HSE06 predicts that orthorhombic V-Pt compound V5Pt [Cmmm, orthorhombic] has an electronic density of states near the Fermi level (within about 0.2 eV) of 0.557 states/eV per atom.
HISS gives cubic rhenium rhodium cobalt silicide (ReRhCoSi) [F-43m, cubic] (fixed MnRhCoSi cell) an electronic density of states near the Fermi level (within about 0.2 eV) of 0.198 states/eV per atom, a DOS spin polarization near E_F of 88.39 % and a highest spin magnetic moment among all atomic sites of 2.084 μB.